Computed values

compound, space group, theory, energy difference ΔE with respect to the zincblende phase [meV/atom]
aluminum antimonide, "P6₃/mmc, #194", RPA@r2SCAN, 259.1